Calculations on MoCl5 adsorbed on a full inhibitor layer of diethyl sulfide (bound by Et2S → C2H5S* + C2H5*; 2.6 per nm²) on bare (110) face of molybdenum (1.54 nm² cell) with transition-state theory on optB88-vdW//r²SCAN+rVV10 (remark: not checked against measurements; the inhibitors move aside, over an unknown barrier; with estimated vibrations) yield an activation energy of non-dissociative desorption at 400 °C (Arrhenius) of 4.18 eV, a log10 k_des (k_des in s⁻¹) for desorption of the intact molecule at 250 °C of -22.3, a log10 k_des (k_des in s⁻¹) for desorption of the intact molecule at 400 °C of -13.3 and a log10 k_des (k_des in s⁻¹) for desorption of the intact molecule at 550 °C of -7.6. With transition-state theory on HSE06-D3(BJ)//r²SCAN+rVV10, we obtain for MoCl5 adsorbed on a full inhibitor layer of bis(dimethylamino)dimethylsilane (bound by SiMe2(NMe2)2 + H* → SiC4H12N* + C2H7N; 1.8 per nm²) on amorphous Al2O3 film surface with an areal OH density of 7.2/nm² (1.11 nm² cell) (remark: not checked against measurements; it binds more strongly between the inhibitors; one patch of a glass that a learned potential made; the slab has a lower form; with estimated vibrations) an activation energy of non-dissociative desorption at 400 °C (Arrhenius) of 0.51 eV, a log10 k_des (k_des in s⁻¹) for desorption of the intact molecule at 250 °C of 11.6 and a log10 k_des (k_des in s⁻¹) for desorption of the intact molecule at 400 °C of 12.7. With transition-state theory on rev-vdW-DF2//r²SCAN+rVV10, we obtain for bis(cyclopentadienyl)dihydridomolybdenum adsorbed on a full inhibitor layer of acetylacetone (enol) (bound by Hacac → C5H7O2* + ½ H2; 2.7 per nm²), less one molecule per cell, on bare (110) face of tungsten (1.48 nm² cell) (remark: not checked against measurements; with estimated vibrations) an activation energy of non-dissociative desorption at 250 °C (Arrhenius) of 2.21 eV, a log10 k_des (k_des in s⁻¹) for desorption of the intact molecule at 150 °C of -8.5, a log10 k_des (k_des in s⁻¹) for desorption of the intact molecule at 250 °C of -3.4 and a log10 k_des (k_des in s⁻¹) for desorption of the intact molecule at 350 °C of 0.0. Calculations on bis(ethylcyclopentadienyl)ruthenium adsorbed on amorphous HfO2 film surface with an areal OH density of 6.7/nm² (1.19 nm² cell) with transition-state theory on optB88-vdW//r²SCAN+rVV10 (remark: not checked against measurements; crowded by its periodic images; one patch of a glass that a learned potential made) yield an activation energy of non-dissociative desorption at 250 °C (Arrhenius) of 1.43 eV, a log10 k_des (k_des in s⁻¹) for desorption of the intact molecule at 150 °C of 0.5, a log10 k_des (k_des in s⁻¹) for desorption of the intact molecule at 250 °C of 3.8, a log10 k_des (k_des in s⁻¹) for desorption of the intact molecule at 350 °C of 6.0 and a log10 k_des (k_des in s⁻¹) for desorption of the intact molecule at 450 °C of 7.6. Calculations on HfCl4 adsorbed on a full inhibitor layer of 2,2,6,6-tetramethyl-3,5-heptanedione (enol) (bound by Hthd + NH2* → C11H19O2* + NH3; 1.7 per nm²), less one molecule per cell, on a-Si3N4 with 4.3 NH2/nm² and 4.3 NH/nm² (1.16 nm² cell) with transition-state theory on r²SCAN+rVV10 (remark: not checked against measurements; one patch of a glass that a learned potential made; the reference layer relaxed to a lower form; the slab has a lower form; with estimated vibrations) yield an activation energy of non-dissociative desorption at 250 °C (Arrhenius) of 1.93 eV, a log10(A_des / s⁻¹) for molecular desorption at 250 °C of 18.0, a log10 k_des (k_des in s⁻¹) for desorption of the intact molecule at 150 °C of -5.0, a log10 k_des (k_des in s⁻¹) for desorption of the intact molecule at 250 °C of -0.6 and a log10 k_des (k_des in s⁻¹) for desorption of the intact molecule at 350 °C of 2.4. Calculations on dicarbonyl(cyclopentadienyl)cobalt adsorbed on amorphous SiO2 film surface with an areal OH density of 4.1/nm² (1.45 nm² cell) with transition-state theory on HSE06-D3(BJ)//r²SCAN+rVV10 (remark: not checked against measurements; one patch of a glass that a learned potential made; the slab has a lower form) yield an activation energy of non-dissociative desorption at 250 °C (Arrhenius) of 0.82 eV, a log10 k_des (k_des in s⁻¹) for desorption of the intact molecule at 150 °C of 7.6, a log10 k_des (k_des in s⁻¹) for desorption of the intact molecule at 250 °C of 9.5, a log10 k_des (k_des in s⁻¹) for desorption of the intact molecule at 350 °C of 10.8 and a log10 k_des (k_des in s⁻¹) for desorption of the intact molecule at 450 °C of 11.7. With transition-state theory on optB88-vdW//r²SCAN+rVV10, we obtain for dicarbonyl(cyclopentadienyl)(ethyl)ruthenium adsorbed on a full inhibitor layer of aniline (bound by aniline → C6H6N* + ½ H2; 1.9 per nm²) on bare (0001) face of ruthenium (1.57 nm² cell) (remark: not checked against measurements; with estimated vibrations) an activation energy of non-dissociative desorption at 250 °C (Arrhenius) of 1.47 eV, a log10 k_des (k_des in s⁻¹) for desorption of the intact molecule at 150 °C of 2.4, a log10 k_des (k_des in s⁻¹) for desorption of the intact molecule at 250 °C of 5.8 and a log10 k_des (k_des in s⁻¹) for desorption of the intact molecule at 350 °C of 8.0. With transition-state theory on r²SCAN+rVV10, we obtain for pentakis(dimethylamido)tantalum adsorbed on O-terminated TiN(111) with 1 ML O on the sites of the next N layer and H on 1/3 of the O atoms (0.93 nm² cell) (remark: not checked against measurements) an activation energy of non-dissociative desorption at 250 °C (Arrhenius) of 1.01 eV, a log10(A_des / s⁻¹) for molecular desorption at 250 °C of 19.1, a log10 k_des (k_des in s⁻¹) for desorption of the intact molecule at 150 °C of 7.1, a log10 k_des (k_des in s⁻¹) for desorption of the intact molecule at 250 °C of 9.4, a log10 k_des (k_des in s⁻¹) for desorption of the intact molecule at 350 °C of 10.9 and a log10 k_des (k_des in s⁻¹) for desorption of the intact molecule at 450 °C of 12.0.